Calculated properties

PBEsol predicts that LiTh2B3N6 in C2/c has a mass density of 6.95 g/cm^3. r2SCAN+rVV10 with HSE06 band edges gives InSbS3(001) on a RbTmS2(10-14) substrate (remark: 4f levels left out) a valence band step from the substrate to the film of -0.369 eV and a conduction band step from the substrate to the film of -1.40 eV. r2SCAN+rVV10 gives P4/mmm FeNi(001) on Pm-3m SrTiO3(100) (remark: this method failed a lab check: work of separation) a work of separation of 2.10 J m-2. r2SCAN+rVV10 with HSE06 band edges gives 1L-TeO2/1L-ZrNBr a conduction band step from the bottom layer to the top layer of 1.48 eV. r2SCAN+rVV10 predicts that I4/mmm In(101) on Fm-3m BaF2(111) (remark: this method failed a lab check: work of separation) has a work of separation of 0.324 J m-2. r2SCAN predicts that Pu2C3-type Y2C3 (remark: the crystal is unstable) has an energy released on reaction with solid magnesium of 0.07 eV per Mg atom. r2SCAN predicts that the interface between Pt3Si and a-HfO2 (remark: a learned potential made the glass; this method failed a lab check: effective work function on HfO₂) has an effective gate work function φ_m,eff of 4.83 eV. r2SCAN+rVV10 predicts that Fd-3m YRh2(100) on F-43m ZnS(100), fit 2 (remark: this method failed a lab check: work of separation) has a work of separation of 2.95 J m-2.